DFT results

Sc2BiSbS6 in Cm by DFT (LDA) => effective mass of electrons 0.73 m₀
TaNi3 in P6_3/mmc by DFT-r2SCAN => DOS near EF (about ±0.2 eV) 0.487 states/eV per atom, Voigt–Reuss–Hill shear modulus 104.2 GPa, VRH-averaged elastic modulus E 273.6 GPa, elastic modulus C11 423.6 GPa, elastic modulus C12 170.6 GPa, elastic modulus C13 147.3 GPa